First-principles data

a-In–Ga–Zn–O with cation ratio In:Ga:Zn = 1:1:2, Zn atom (neighbours O at 1.97, 1.98, 2.01 and 2.02 Å; nearest metal Zn at 2.89 Å; 5.1 Å from the defect) at an O vacancy with one H 2.2 Å away (charge 0; as H on metal; the missing O was bonded to 2 Ga and 1 Zn; the metals nearest to the vacant site are Ga at 1.9 Å, Zn at 2.5 Å, Ga at 2.7 Å, Zn at 3.1 Å and Zn at 3.2 Å) / r2SCAN (remark: a learned potential made the glass; this form is never the stable one in HSE06) / site-projected s spin magnetisation (PAW sphere): 0.004 electrons / p-projected spin density integrated over the atomic PAW sphere: 0.003 electrons / on-site d spin population (PAW sphere): 0.002 electrons
surface-hydroxylated m-ZrO2(-111) (4.5 OH_br/nm²), surface Zr atom (bonded to 7 O, and to O of the adsorbate; 1.2 Å below the adsorbate-free surface's top heavy atom) beside intact adsorbed tricarbonyl(1,3-cyclohexadiene)ruthenium, coverage 0.75 per nm² / PBEsol ΔSCF on r2SCAN+rVV10 geometries (remark: its lab check passed, but had no case like this; less sure for a transition metal in a compound) / Zr 3d5/2 BE shift from the substrate signal: 0.47 eV